compound  system  functional  remark  average N–Ga bond length (4 bonds of the defect N, 64-site supercell, single k-point) [Å]
cubic gallium monoarsenide  Ga-on-As antisite defect complexed with N incorporated on the As sublattice (Ga_As–N_As), charge state -1, Cs symmetry  PBEsol at r2SCAN's lattice  the cell may be too small  2.060